First-principles data

[WC] CdScPdNi in F-43m: electronic density of states near the Fermi level (within about 0.2 eV) = 0.651 states/eV per atom, Fermi velocity averaged over the Fermi surface = 5.273 10⁵ m/s, elastic stiffness constant C12 = 134.3 GPa
[r2SCAN] Cu2Ag2EuBaGe4 in C222, orthorhombic, -1% uniaxial strain along [001]: electronic density of states near the Fermi level (within about 0.2 eV) = 0.554 states/eV per atom, spin polarization P close to the Fermi level = 41.05 %, max. atomic spin moment ms = 6.828 μ_B, strain energy Es = 0.442 meV per atom, uniaxial stress σ (positive in tension) = -0.776 GPa
[r2SCAN+SOC] intermetallic TiPdHg2 in P4/mmm, tetragonal (remark: not the ground state): electronic density of states near the Fermi level (within about 0.2 eV) = 0.807 states/eV per atom, max. atomic spin moment ms = 1.328 μ_B, maximum absolute site-resolved orbital moment m_orb = 0.016 μ_B
[LDA] MoReS4 in P-6m2: electronic density of states near the Fermi level (within about 0.2 eV) = 0.528 states/eV per atom, max. atomic spin moment ms = 0.000 μ_B
[WC] intermetallic Pd2AgAuZn in Cmcm, orthorhombic: electronic density of states near the Fermi level (within about 0.2 eV) = 0.286 states/eV per atom
[PBEsol] SmCoSn in P4/nmm: electronic density of states near the Fermi level (within about 0.2 eV) = 4.904 states/eV per atom, spin polarization P close to the Fermi level = 84.81 %, max. atomic spin moment ms = 5.454 μ_B
[PBEsol] intermetallic TaAg8 in I4/mmm, tetragonal, +1.6% biaxial strain in the (001) plane: electronic density of states near the Fermi level (within about 0.2 eV) = 0.654 states/eV per atom, strain energy Es = 1.012 meV per atom, half-trace of the in-plane stress tensor (compression negative) = 0.478 GPa
[MS2] zirconium carbide Zr6C in P-31m, trigonal: electronic density of states near the Fermi level (within about 0.2 eV) = 0.834 states/eV per atom
[LDA] intermetallic Ba2Cu4Sn3Bi in P-4m2, tetragonal (remark: doubtful): electronic density of states near the Fermi level (within about 0.2 eV) = 0.539 states/eV per atom
[MS0] strontium iron selenide SrFe2Se6 in P-31m, trigonal: electronic density of states near the Fermi level (within about 0.2 eV) = 0.362 states/eV per atom, spin polarization P close to the Fermi level = -28.40 %, max. atomic spin moment ms = 1.991 μ_B
[r2SCAN+SOC] W2B in I4/mcm: electronic density of states near the Fermi level (within about 0.2 eV) = 0.519 states/eV per atom
[r2SCAN] intermetallic ScPdCu3Ni in R3m, rhombohedral, +1.5% biaxial strain in the (0001) plane, other dimensions held: electronic density of states near the Fermi level (within about 0.2 eV) = 0.431 states/eV per atom, strain energy Es = 6.077 meV per atom, half-trace of the in-plane stress tensor (compression negative) = 4.921 GPa
[rVV10] ZrMo2Se4Te2 in Cm, +3% biaxial strain in the (010) plane: electronic density of states near the Fermi level (within about 0.2 eV) = 0.503 states/eV per atom, strain energy Es = 10.71 meV per atom, half-trace of the in-plane stress tensor (compression negative) = 2.231 GPa
[r2SCAN] B1 YC: electronic density of states near the Fermi level (within about 0.2 eV) = 0.794 states/eV per atom, Fermi velocity averaged over the Fermi surface = 5.591 10⁵ m/s, ΔE (vs. Cmcm phase) = -52.52 meV per atom
[r2SCAN] calcium gallium oxide Ca6Ga2O in Fm-3m, cubic: electronic density of states near the Fermi level (within about 0.2 eV) = 1.019 states/eV per atom, elastic stiffness constant C11 = 33.13 GPa, elastic stiffness constant C12 = 41.06 GPa, elastic stiffness constant C44 = 35.54 GPa
[optB88-vdW] lithium calcium zirconium arsenide Li2CaZrAs4 in P4mm, tetragonal: electronic density of states near the Fermi level (within about 0.2 eV) = 0.344 states/eV per atom
[optB88-vdW] cobalt platinum nickel silicide CoPtNi2Si4 in I4mm, tetragonal, -1.2% biaxial strain in the (001) plane: electronic density of states near the Fermi level (within about 0.2 eV) = 0.362 states/eV per atom
[N12] Sn4C2TeSe in P-6m2, hexagonal (remark: doubtful: it relaxed to a cell whose proportions differ from the given one's by over 8%): electronic density of states near the Fermi level (within about 0.2 eV) = 0.361 states/eV per atom
[SCAN] tantalum niobium molybdenum sulfide TaNbMoS6 in Cm, monoclinic (remark: doubtful): electronic density of states near the Fermi level (within about 0.2 eV) = 0.240 states/eV per atom
[PBEsol] orthorhombic CrB, +1.5% shear strain between [001] and [010]: electronic density of states near the Fermi level (within about 0.2 eV) = 0.665 states/eV per atom, Fermi velocity averaged over the Fermi surface = 3.414 10⁵ m/s, strain energy Es = 1.391 meV per atom, shear stress τ = 3.623 GPa
[MS0] L12 Co3Ta: electronic density of states near the Fermi level (within about 0.2 eV) = 0.535 states/eV per atom, Fermi velocity averaged over the Fermi surface = 3.228 10⁵ m/s
[HSE12s] intermetallic FePt3 in I4/mmm, tetragonal: electronic density of states near the Fermi level (within about 0.2 eV) = 0.528 states/eV per atom, spin polarization P close to the Fermi level = -46.66 %, max. atomic spin moment ms = 3.908 μ_B [lab value: FePt3 (Cu3Au type, Pm-3m): ordered moment = 3.3 μB (for Fe, atomically ordered, neutron diffraction)]
[HSE06] intermetallic Ta8Mo in I4/mmm, tetragonal: electronic density of states near the Fermi level (within about 0.2 eV) = 0.943 states/eV per atom
[rev-vdW-DF2] TiMnTe4 in P-3m1, -1.5% biaxial strain in the (0001) plane: electronic density of states near the Fermi level (within about 0.2 eV) = 0.590 states/eV per atom, spin polarization P close to the Fermi level = -23.92 %, max. atomic spin moment ms = 2.685 μ_B, MAE per atom (> 0 for easy axis) = 0.244 meV per atom, E_MCA/V (easy axis positive) = 1.540 MJ/m³, orbital moment m_orb of the most strongly magnetic element = 0.069 μ_B